Calculated properties

With r²SCAN+rVV10, we obtain for monoclinic As1 Ba6 Bi2 Sb1 (No. 14) a stiffness coefficient c44 of 11.0 GPa, a stiffness coefficient c55 of 6.6 GPa, a stiffness coefficient c66 of 13.2 GPa, a stiffness coefficient c15 of -0.3 GPa, a stiffness coefficient c25 of -1.2 GPa and a stiffness coefficient c35 of 1.1 GPa.
Calculations on orthorhombic Co3 Ni1 Y4 (No. 25) with r2SCAN yield a stiffness coefficient c44 of 37.4 GPa, a stiffness coefficient c55 of 32.2 GPa and a stiffness coefficient c66 of 35.0 GPa.
With r²SCAN+rVV10, we obtain for monoclinic C9H14O2 (No. 4) a stiffness coefficient c46 of -1.9 GPa.
Calculations on Sc8CoAu2 (C2/m) with r2SCAN yield a stiffness coefficient c44 of 51.5 GPa, a stiffness coefficient c55 of 25.2 GPa, a stiffness coefficient c66 of 49.6 GPa, a stiffness coefficient c15 of -3.3 GPa, a stiffness coefficient c25 of 3.1 GPa and a stiffness coefficient c35 of -1.3 GPa.
With r²SCAN+U, we obtain for monoclinic Fe1 O6 Si2 Zn1 (No. 15) a stiffness coefficient c11 of 135 GPa, a stiffness coefficient c12 of 62.9 GPa, a stiffness coefficient c13 of 63.5 GPa, a stiffness coefficient c22 of 124 GPa, a stiffness coefficient c23 of 83.4 GPa and a stiffness coefficient c33 of 296 GPa.
Calculations on orthorhombic Ni2 Sc2 Y1 (No. 36) with r2SCAN yield a stiffness coefficient c44 of 21.7 GPa, a stiffness coefficient c55 of 26.8 GPa and a stiffness coefficient c66 of 32.1 GPa.
With r2SCAN, we obtain for tetragonal Ca1 Ge2 Pd1 Ru1 (No. 119) a stiffness coefficient c11 of 194 GPa, a stiffness coefficient c12 of 83.0 GPa, a stiffness coefficient c13 of 68.4 GPa, a stiffness coefficient c33 of 161 GPa, a stiffness coefficient c44 of 55.4 GPa and a stiffness coefficient c66 of 86.2 GPa.
Calculations on NiAu2(CN)8·8H2O (P-1) with r²SCAN+rVV10 yield a stiffness coefficient c44 of 12.9 GPa, a stiffness coefficient c55 of 10.9 GPa, a stiffness coefficient c66 of 6.4 GPa, a stiffness coefficient c14 of 1.6 GPa, a stiffness coefficient c15 of 4.0 GPa and a stiffness coefficient c16 of -0.1 GPa.